First-principles data

compound	space group	method	density of states within about 0.2 eV of the Fermi level [states/eV per atom]
AlInNSb	R3m, rhombohedral	AM05	0.232